DFT results

## (001)-oriented (H3O)CdCl3 surface [Pnma, orthorhombic], top layer H2Cl, then O, from the bulk band edges
HSE06 results
ionization potential (IP): 8.06 eV

## calcium indium hafnium oxide CaIn2HfO6 [R3, rhombohedral], (01-12) slab, top layer O, then O and 2 In, from the bulk band edges
r2SCAN results
ionization potential (IP): 6.58 eV

## (10-10)-oriented NaSm3SiS7 surface [P63, hexagonal], top layer S, then S and Sm, from the bulk band edges
HSE06 results
remark: 4f levels left out
ionization potential (IP): 6.50 eV

## lanthanum magnesium aluminum sulfide La3MgAlS7 [P63, hexagonal], (11-20) slab, top layer La, then LaS2, from the bulk band edges
r2SCAN results
ionization potential (IP): 4.47 eV

## BiAsN [Cm], (001) surface, ending in Bi over As, from the bulk band edges
r2SCAN+rVV10 results
ionization potential (IP): 3.98 eV

## As2O3 [P21], (001) surface, ending in As over O, AsO and O, from the bulk band edges
HSE06 results
ionization potential (IP): 6.50 eV

## barium indium gallium oxide Ba2InGaO5 [Imma, orthorhombic], (011) slab, top layer half a plane of In, then O, from the bulk band edges
r2SCAN results
ionization potential (IP): 3.90 eV

## C6H18N2O6S2Zn [C2/c], (110) surface, ending in H over C, O (out of HO), H (out of HO), Zn and S, from the bulk band edges
HSE06 results
ionization potential (IP): 7.03 eV

## lanthanum platinum oxide LaPtO3 [Pbcm, orthorhombic], (010) slab, top layer LaO2, then Pt, from the bulk band edges
r2SCAN results
ionization potential (IP): 4.94 eV

## copper titanium oxide Cu2Ti3O8 [C2/m, monoclinic], (111) slab, top layer O, then CuTiO2, from the bulk band edges
HSE06 results
ionization potential (IP): 8.11 eV

## strontium tin sulfide SrSnS2 [P21/c, monoclinic], (001) slab, top layer S, then Sn, from the bulk band edges
r2SCAN+rVV10 results
ionization potential (IP): 4.29 eV

## AgAlSeS [I212121], (110) surface, ending in Se over AgAl, from the bulk band edges
r2SCAN results
ionization potential (IP): 6.16 eV